DFT results

Q: What does r2SCAN give for a (110)-oriented film of magnesium gold antimonide MgAuSb (~11 Å thick, indexed on the ordered crystal's axes)?
A: The work function is 4.20 eV.

Task: estimate the r2SCAN result for the magnesium cobalt oxide MgCo3O6 in C2/m.
Answer: lattice constant a 4.829 Å, lattice constant b 8.340 Å and lattice constant c 5.071 Å

Task: estimate the HSEsol result for a (10-10)-oriented film of lithium lanthanum arsenide Li3LaAs2 (≈11 Å thick, Li → Na substitution at the outermost Li sites).
Answer: electron affinity 2.68 eV

Task: estimate the PBEsol result for FeSrO6I in P312 (remark: not the ground state; without LO-TO splitting).
Answer: highest zone-center phonon 678 cm-1